D022 Al<sub>3</sub>Nb (single-crystalline D0_22 phase, (100) top surface, I ∥ [010], specularity parameter p = 0 at all surfaces) was studied in r²SCAN + a Boltzmann size-effect model (remark: not checked against measurements; its bulk resistivity comes from a calculation that missed its lab check), where its thin-film resistivity at 295 K and 5 nm thickness equals 110 μΩ cm, its thin-film resistivity at 295 K and 10 nm thickness equals 72.3 μΩ cm and its thin-film resistivity at 295 K and 20 nm thickness equals 50.2 μΩ cm.
the electron-impact fragmentation of SbH<sub>2</sub>(SH) gas into the positive ion SbH<sub>2</sub>⁺ and the negative ion SH⁻ was studied in B2GP-PLYP-D3(BJ)//ωB97X-D3(BJ) (remark: not checked against measurements), where its thermodynamic energy threshold E<sub>thr</sub> at 0 K equals 8.90 eV.